{"compound": "zircon-type HfSiO4", "system": "(F_O + Si_Hf) complex, charge 0, spin 1/2, about C1 symmetry, nucleus: Hf with 8 O at 2.05 to 2.30 Å, 3.17 Å from the atom with the most spin", "method": "DFT-HSE06", "remark": "the isotropic part lacks core polarization", "principal ¹⁷⁷Hf hyperfine value (smallest in size) [MHz]": 1.65, "principal ¹⁷⁷Hf hyperfine value (middle in size) [MHz]": 1.96, "principal ¹⁷⁷Hf hyperfine value (largest in size) [MHz]": 2.34}